Simulation summary

- monoclinic BaSr2Sn3O6 (C2): MACE-MPA-0 (machine-learned potential) mean atomic volume 19.0 Å³/atom